Computed values

- hexagonal CoO in P63mc, no. 186: PBEsol (remark: not the ground state) heat of formation -0.63 eV/atom; vs lab value: CoO (cubic, Fm-3m): formation enthalpy -238.9 kJ/mol, or -1.238 eV/atom (298 K)